Simulation summary

Q: What does HSE06 (CP2K, on a learned potential's structure, auxiliary basis: admm-tz2p) give for the interfacial Si diffusion step along Si(I)-Si(I)-O in SiO2 on Si(110) with -0.1% applied strain (structure A, entry 61, 2.31 Å Si-Si bond, 150° Si-O-Si angle)?
A: The energy change in the hop is -2.20 eV.